When the (112̄0) facet of Ge₄S₂SeTe (R3m) (3.9 Å film) is calculated with HSE06, the average nearest-neighbor distance ⟨dNN⟩ is 2.476 Å, the separation of the film's two opposite outermost atomic planes is 2.122 Å and the shortest interatomic distance is 2.368 Å.

We ran r2SCAN+D3(BJ) on scandium tantalate (P2/m) and found that its median of the energy distribution of optical transitions is 8.458 eV.

We ran PBEsol on the Ge_Sb defect (4-fold site) in Ru₉Zn₇Sb₈ (Fm3̄m) (1 in 8) and found that its ΔE_sub is 0.45 eV.

We ran PBEsol on PbTi₂O₅ (Pmmn) and found that its volume per atom is 13.7 A^3/atom.